DFT results

amorphous InGaZnO₄ with a low mass density of 5.53 g cm⁻³, O atom (bonded to 1 In and 2 Ga; 3.79 Å from the defect) at an O vacancy holding two H (charge +2; as one H on metal and a hydroxyl; the missing O was bonded to 1 Ga and 2 Zn; nearest metals Ga at 2.1 Å, Zn at 2.2 Å, Zn at 2.5 Å, Zn at 3.3 Å and Ga at 3.9 Å) by LAK on r²SCAN geometries (remark: such values missed their lab check; a learned potential made the glass) → nuclear quadrupole coupling constant C_Q of ¹⁷O 5.87 MHz
F-terminated α-cristobalite SiO₂(101) (4.9 F nm⁻²), etch step (*O)2SiF2 + CHF3(g) → (*O)SiF3 + *OCHF2 (CHF3 breaking the Si-O back bond; once the site has reacted with 1 HF), cell area 1.63 nm² by HSE06-D3(BJ)//r²SCAN+rVV10 (remark: not checked against measurements) → reactant adsorption energy (negative if bound) -0.18 eV, energy of reaction (infinitely separated reactants to product) 0.25 eV, reaction energy ΔE at the best site identified (product minus isolated reactants) 0.00 eV
noncrystalline HfO₂ having OH at an areal density of 6.7 per nm², plus the surface species produced by Ru(dmbd)(CO)₃ → Ru(dmbd)(CO)₂* + CO, reaction Ru(dmbd)(CO)2* + H2 → RuH(CO)2(dmbd·H)* (and then RuC8H12O2 leaves to the gas), 1.19 nm² supercell, gas pressure 10 Pa by transition-state theory on ωB97M-V//r²SCAN+rVV10 (remark: not checked against measurements; an upper limit; one patch of a glass that a learned potential made; the precursor's own reaction is doubtful; the saddle may be that of another motion) → log10 of the site-normalised net rate (s⁻¹) at 150 °C, parallel reactions not considered -6.4, log10 of the site-normalised net rate (s⁻¹) at 250 °C, parallel reactions not considered -4.1, log10 of the site-normalised net rate (s⁻¹) at 350 °C, parallel reactions not considered -2.5, log10 of the site-normalised net rate (s⁻¹) at 450 °C, parallel reactions not considered -1.4
SiH2(NHtBu)2 adsorbed on bare Ru(0001), coverage 0.63 per nm², intact by r²SCAN+rVV10 (remark: at best metastable, as a reacted form is lower in r2SCAN+rVV10) → shortest H_ads–Ru_surf bond distance 2.03 Å, largest change in C-H bond length on adsorption 0.028 Å, largest change in Si-N bond length on adsorption 0.014 Å